t-ZrO2, +2.4% axial strain in the [001] direction by GLLB-SC -> computed bandgap 7.32 eV [expt.: unstrained ZrO2 (tetragonal, P42/nmc): band gap 5.8 eV]
trigonal LuAgZnP2 (#156), -1% axial strain in the [0001] direction by DFT-PBEsol -> unit-cell parameter a 4.012 Å, cell length c 6.463 Å, mass per unit volume 7.561 g/cm³, average nearest-neighbor distance 2.526 Å, minimum first-shell coordination distance d_min of Ag 2.484 Å, maximum first-shell Ag–neighbour separation r_max 2.852 Å
WMoSe3Te, isolated sheet, +1.5% in-plane uniaxial strain perpendicular to the shortest lattice vector by DFT-PBEsol -> directionally averaged hole effective mass (harmonic mean) 0.570 m0, ΔE vs. the undeformed cell 2.355 meV atom⁻¹, uniaxial stress (tension positive) 1.590 N/m
trigonal HfTiNb2C2N2 (#156), +1% axial strain in the [11-20] direction by AM05 -> average volume per atom 10.8 Å³ per atom